Simulation summary

r2SCAN+rVV10 run on a shorted capacitor of polar (Pca21) ZrO2 (001) between Mo(110) electrodes, 8 cation planes thick, bcc Mo strained to fit the film, abrupt single-domain model, polarization counted from cubic fluorite, with 1 O removed for each outermost cation at its top interface, polarized toward the top interface, at the interface that the polarization points away from (remark: not checked against measurements) finished: 2D density of O(film)···Mo(electrode) close contacts = 18.8 per nm², minimum distance between O in the film and Mo in the electrode = 2.08 Å, average length of interfacial contacts between O atoms of the film and Mo atoms of the electrode = 2.19 Å, 2D density of Zr(film)···Mo(electrode) close contacts = 27.5 per nm², minimum distance between Zr in the film and Mo in the electrode = 2.91 Å, average length of interfacial contacts between Zr atoms of the film and Mo atoms of the electrode = 3.41 Å
r2SCAN+rVV10 run on ferroelectric o-phase (Pca21) Hf0.5Zr0.5O2 (001) layer between two grounded W (110) contacts, 8 cation planes thick, ordered alloy, bcc W strained to fit the film, abrupt single-domain model, polarization counted from cubic fluorite, with Mo in place of the metal of the electrode's first plane at its top interface, polarized away from the top interface, at the interface that the polarization points away from (remark: not checked against measurements) finished: 2D density of O(film)···Mo(electrode) close contacts = 18.9 per nm², minimum distance between O in the film and Mo in the electrode = 2.06 Å, average length of interfacial contacts between O atoms of the film and Mo atoms of the electrode = 2.18 Å, 2D density of Zr(film)···Mo(electrode) close contacts = 13.9 per nm², minimum distance between Zr in the film and Mo in the electrode = 2.95 Å, average length of interfacial contacts between Zr atoms of the film and Mo atoms of the electrode = 3.42 Å
r2SCAN+rVV10 run on a shorted capacitor of polar (Pca21) Hf0.5Zr0.5O2 (001) between Mo(110) electrodes, 8 cation planes thick, ordered alloy, bcc Mo strained to fit the film, abrupt single-domain model, polarization counted from cubic fluorite, with V in place of all the outermost cations and 1/2 O added for each outermost cation at its top interface, polarized toward the top interface, at the interface that the polarization points away from (remark: not checked against measurements) finished: 2D density of O(film)···Mo(electrode) close contacts = 18.9 per nm², minimum distance between O in the film and Mo in the electrode = 2.06 Å, average length of interfacial contacts between O atoms of the film and Mo atoms of the electrode = 2.18 Å, 2D density of Zr(film)···Mo(electrode) close contacts = 13.9 per nm², minimum distance between Zr in the film and Mo in the electrode = 2.95 Å, average length of interfacial contacts between Zr atoms of the film and Mo atoms of the electrode = 3.43 Å
r2SCAN+rVV10 run on shorted capacitor of polar (Pca21) ZrO2 (001) on Ti-ended TiN(111) and under Mo(110), 8 cation planes thick, rock-salt TiN and bcc Mo strained to fit the film, abrupt single-domain model, polarization counted from cubic fluorite, polarized toward the top interface, at the interface that the polarization points toward (remark: not checked against measurements) finished: 2D density of O(film)···Mo(electrode) close contacts = 11.3 per nm², minimum distance between O in the film and Mo in the electrode = 2.12 Å, average length of interfacial contacts between O atoms of the film and Mo atoms of the electrode = 2.18 Å, 2D density of Zr(film)···Mo(electrode) close contacts = 27.5 per nm², minimum distance between Zr in the film and Mo in the electrode = 2.79 Å, average length of interfacial contacts between Zr atoms of the film and Mo atoms of the electrode = 3.22 Å
r2SCAN+rVV10 run on a shorted capacitor of polar (Pca21) HfO2 (001) between Mo(110) electrodes, 10 cation planes thick, bcc Mo strained to fit the film, abrupt single-domain model, polarization counted from cubic fluorite, at the interface that the polarization points toward (remark: not checked against measurements) finished: 2D density of O(film)···Mo(electrode) close contacts = 8.9 per nm², minimum distance between O in the film and Mo in the electrode = 2.06 Å, average length of interfacial contacts between O atoms of the film and Mo atoms of the electrode = 2.14 Å, 2D density of Hf(film)···Mo(electrode) close contacts = 28.0 per nm², minimum distance between Hf in the film and Mo in the electrode = 2.82 Å, average length of interfacial contacts between Hf atoms of the film and Mo atoms of the electrode = 3.23 Å